DFT results

Q: What does r²SCAN+rVV10 give for the reaction iPrOH → OiPr* + H* (by O-H scission, opening one of the surface's Si-O bonds; iPrOH = isopropanol) on methylated amorphous SiO2 (a model of SiOCH), with 2.8 Si-CH3 and 1.4 OH per nm² (1.45 nm² cell) (remark: one patch of a glass that a learned potential made; the slab may have a lower form)?
A: The length of the new H-O bond in the product is 0.98 angstrom and the length of the new O-Si bond in the product is 1.64 angstrom.

Q: What does r2SCAN meta-GGA give for sodium hopping between interstitial positions in WSi₂ (I4/mmm, #139) (remark: not checked against measurements; may not be converged with the cell's size)?
A: The dissolution energy of Na at the rate-limiting saddle point (reference: bulk sodium) is 10.34 eV.